Simulation summary

- amorphous In-Ga-Zn-O (In:Ga:Zn = 2:3:1), O atom (of a hydroxyl; neighbours Ga at 1.88 Å (which has 5 O), In at 2.21 Å (6 O); H at 0.971 Å; 0.97 Å from the defect) at interstitial H (charge +1; as a hydroxyl; nearest metals Ga at 2.4 Å, In at 2.4 Å, Zn at 2.5 Å, Ga at 2.6 Å and Ga at 2.9 Å): r2SCAN meta-GGA (remark: such values missed their lab check; a learned potential made the glass; the sign means little, as η is near 1) NQCC C_Q for ¹⁷O 6.93 MHz, ηQ 0.86
- alpha-quartz SiO2, native O interstitial next to a native O interstitial (O(i)–O(i)), charge -1, spin 1/2, about C1 symmetry, nucleus: Si with 4 O at 1.61 to 1.62 Å, 2.92 Å from the atom with the most spin: r²SCAN on HSE06 geometries spin density integrated over the atom's Voronoi cell 0.000 electrons